Calculated properties

Crystal; Symmetry; Case; Functional; Remark; Vacuum work function [eV]; experiment
Al₃Li; -; (100)-oriented slab, thickness ≈ 10 Å, Mg substituted for the outermost Al; PW91; -; 3.8; -
hexagonal WSi2; P6222; (0001) surface, 8.9 Å film; GGA-PBE; -; 4.3; WSi2 (I4/mmm): work function 4.62 eV
ZrTa2C3; Immm; (001) surface, 14.5 Å film; GGA-PBE; -; 4.2; -
AlAs (aluminum arsenide); -; (001)-oriented slab, thickness ≈ 8 Å, Sb substituted for the outermost Al; optB88-vdW; -; 4.7; -
monoclinic VTi₂Zr₃C₆ (010); C2/m, No. 12; 4.8 Å thick film; GGA-PBE; -; 3.5; -
GaAu; -; (001)-oriented slab, thickness ≈ 13 Å, Sn substituted for the outermost Ga; DFT-LDA; doubtful; 4.4; -
GeC (germanium carbide); -; neutral C vacancy defect in a sheet, 32 atoms per supercell; GGA-PBE; -; 4.1; -
Pt (platinum); -; (001)-oriented surface, 13.7 Å thick film; RPBE; -; 5.5; Pt (Fm-3m): work function 5.3 eV (electrode metal)
BiSbSe2Te; -; P substituting for Te in a sheet, 1 in 7; r2SCAN+D3(BJ)-ATM; -; 5.8; -
tetragonal Ga₆TaY (100); I4mm, No. 107; 4.0 Å thick film; GGA-PBE; doubtful: the cells may differ in a second way, such as a distortion that only some of them made, so their differences needn't come from the stated change; 3.8; -
In4AlN5; C2/m; (110) surface, 12.1 Å film; PBEsol+D3; -; 4.7; -
SiO2; -; (100) film, about 13 Å thick, with Se for the outermost O; PBEsol+D3(BJ); -; 3.6; -
Co2GeSi; P21; (001) surface, 17.8 Å film; GGA-PBEsol; -; 4.6; -
tetragonal Zr₂Si (dizirconium silicide); I4/mcm, No. 140; (101)-oriented surface, 10.3 Å thick film; GGA-PBEsol; -; 3.4; -
tetragonal AlCoAg (110); I4mm, No. 107; 10.2 Å thick film; GGA-PBEsol; -; 4.7; -
hexagonal CrTiP (101̄0); P6̄2m, No. 189; 22.0 Å thick film; GGA-PBEsol; doubtful; 4.1; -